{"formula": "free-standing HfO₂ slab (parent phase: polar orthorhombic Pca21, orientation: (011), cation layers: 8)", "case": "polarization along c, per 37 Å² cell: 1 H₂O on each side, 1 H⁺ removed from the positive side and added to the negative side", "xc": "r2SCAN on r2SCAN+rVV10 geometries", "remark": "not checked against measurements", "surface formation energy (mean of both faces, relative to the crystal and free H2O at 0 K) [J m-2]": 0.89, "E_form from bulk monoclinic P21/c and free molecular H₂O at 0 K [meV per cation]": 319.9, "polymorph energy of the bulk from which the slab was cut, measured from the monoclinic (P21/c) bulk [meV per cation]": 61.7}
{"formula": "slab model of the monoclinic Hf₀.₅Zr₀.₅O₂ (111) surface (P21/c, free-standing, 5 cation layers)", "case": "Hf and Zr on alternate atomic planes, top and bottom surfaces each with 4 O exchanged for 4 NH per 49 Å² cell", "xc": "one-shot HSE06 on r2SCAN+rVV10 orbitals and geometries", "remark": "not checked against measurements", "surface formation energy (mean of both faces, relative to the crystal and free NH3 and H2O at 0 K) [J m-2]": 2.65, "energy measured from bulk monoclinic (P21/c) and reservoirs of free NH₃ and H₂O at 0 K [meV per cation]": 809.9, "E_sub per O replaced by NH (referenced to the clean slab, NH₃ consumed, H₂O formed, negative if favored) [eV]": 1.036}
{"formula": "AlMo₃(1 1 1) slab", "sg": "Pm3̄n", "case": "outer planes as cut: Al/Mo3/Al/Mo3 at depths of 0.0/0.7/1.4/2.1 Å", "xc": "RPBE//rev-vdW-DF2", "remark": "not checked against measurements", "surface formation energy (at mid-range chemical potentials) [J m-2]": 2.76}
{"formula": "free-standing α-Al₂O₃(0001) thin film (corundum, R3̄c, 6 cation layers)", "case": "pristine surface, indexed using lattice parameters 4.8, 4.8 and 13.0 Å", "xc": "LDA on r2SCAN+rVV10 geometries", "remark": "not checked against measurements", "surface formation energy (mean of both faces) [J m-2]": 2.03, "energy relative to the bulk α (corundum, R-3c) phase [meV per cation]": 411.8, "magnitude of the vacuum potential step across the slab [eV]": 0.01}
{"formula": "a free-standing (110) film of 8 cation layers cut from polar orthorhombic (Pca21) ZrO2", "case": "polar axis c, at +3% biaxial strain, bare", "xc": "PBEsol on r2SCAN+rVV10 geometries", "remark": "not checked against measurements", "surface formation energy (mean of both faces, relative to the equally strained crystal) [J m-2]": 1.40, "energy relative to the unstrained bulk monoclinic (P21/c) phase [meV per cation]": 563.3, "energy of the equally strained parent crystal relative to the unstrained bulk monoclinic (P21/c) phase [meV per cation]": 134.2, "magnitude of the vacuum potential step across the slab [eV]": 0.00}
{"formula": "ruthenium", "sg": "P6₃/mmc", "case": "(1 1 2̄ 11) facet, unreconstructed (0001) vicinal", "xc": "LDA on rescaled PBEsol geometries", "remark": "not checked against measurements", "surface formation energy [J m-2]": 3.64}
{"formula": "freestanding (101)-oriented rutile TiO₂ (P42/mnm) film 6 cation layers thick", "case": "double-sided adsorption, 3 H₂O per side per (2×1) cell of 50 Å²", "xc": "one-shot HSE06 on r2SCAN+rVV10 orbitals and geometries", "remark": "the same calculation in r2SCAN+rVV10 missed its lab check", "surface formation energy (mean of both faces, relative to the crystal and free H2O at 0 K) [J m-2]": 0.01, "average adsorption energy E_ads per H₂O molecule, referenced to the clean slab (negative if favourable) [eV]": -1.138}
{"formula": "tungsten disilicide(1 0 2) slab", "sg": "I4/mmm", "case": "outer planes as cut: Si/Si/W/Si at depths of 0.0/0.4/0.8/1.2 Å, axes: 3.2 × 3.2 × 7.9 Å", "xc": "RPBE//rev-vdW-DF2", "remark": "not checked against measurements", "surface formation energy (at mid-range chemical potentials) [J m-2]": 2.28}